Simulation summary

Calculations on tetragonal strontium palladium copper germanide (SrPdCuGe2) [I-4m2, tetragonal] with DFT (r2SCAN) yield a lowest optical phonon at the zone centre (negative if imaginary) of 41.90 cm⁻¹.

Calculations on tetragonal titanium hafnium antimonide (TiHfSb) [I4mm, tetragonal] with MACE-MPA-0 (machine-learned potential) yield a lowest optical phonon at the zone centre (negative if imaginary) of 118.3 cm⁻¹.